With PBEsol, we obtain for substitutional oxygen on the nitrogen site (site 4 of 4) in In2Ga3AlN6 (space group R3, no. 146) (1-in-12 replacement) a substitution energy E_sub of -1.30 eV.
With HSE06, we obtain for Ni2CuAl4 (010) (space group Amm2, no. 38) (t_film = 6.9 Å) a calculated Eg of 0.00 eV.
With r2SCAN, we obtain for Ca2Zn2CuAl (space group Cmcm) a mean atomic volume of 19.2 Å³/atom.
Calculations on substitutional lead on the sodium site (next to 3 As, 1 Li and 2 Na) in Cs2Na3LiAs2 (space group Pm, no. 6) (1-in-12 replacement) with TASK (remark: doubtful) yield a net magnetic moment of the simulation cell (spin only) of 1 Bohr magnetons.
Calculations on the (010) surface of CsTlCu2Cl4 (space group I222) (11.9 Å film) with PBEsol yield a calculated Eg of 2.86 eV.
Calculations on substitutional silver on the platinum site in LaPt4Au8 (space group I4/mmm, no. 139) (25% Ag-doped) with LDA (VWN)+SOC yield a density of states N(E) averaged over approximately EF ± 0.4 eV of 0.368 states/eV per atom.
With r2SCAN, we obtain for a neutral native antimony interstitial in GaAlAsSb (space group R3m, no. 160) (32-atom supercell) a maximum host-atom displacement of 1.845 Å.
With OFR2, we obtain for substitutional copper on the iron site in α-iron disilicide (1-in-8 replacement) a density of states N(E) averaged over approximately EF ± 0.4 eV of 0.330 states/eV per atom, a spin polarization ratio near the Fermi energy of 38.75 %, a net magnetic moment of the simulation cell (spin only) of 2.28 Bohr magnetons and a maximum site-projected spin moment of 0.489 Bohr magnetons.